DFT results

CoMnB (Ima2) / r2SCAN / average volume per atom 9.2 Å3/atom